| crystal | symmetry | theory | remark | result |
|---|---|---|---|---|
| Mn3Ga4 | C2/m, #12 | r²SCAN | the magnetic order is undecided | magnetization M 0.00 μB/atom |
| HfAl2 | I41/amd | r²SCAN | - | formation energy from the elements -0.48 eV/atom |
| VSbO5 | C2/c | HSE06 | - | calculated minimum direct energy gap 3.63 eV; ρ_calc 4.15 g/cm^3; decomposition energy ΔEd (compound minus competing phases) -24 meV/atom |
| BaV2O6 | C222, #21 | r²SCAN | - | r2SCAN high-frequency relative permittivity 3.60 |